First-principles data

According to r2SCAN+SOC, Ca2MgPt4Ge3 (space group P-4m2) (-3% biaxial strain in the (110) plane) has a calculated band gap E$_g$ of 0.00 eV.
At the HSE12 level, cubic Rh$_7$Au (space group Fm$\bar{3}$m, #225) shows a calculated band gap E$_g$ of 0.00 eV.
At the HSE06 level, Mn3GaVSe8 (space group R3m) (remark: doubtful) shows a calculated band gap E$_g$ of 0.00 eV.
According to HSE06, triclinic Zn$_3$MgCdO$_5$ (space group P1, #1) (uniaxially strained by -2.4% along [010]) has a calculated band gap E$_g$ of 2.40 eV.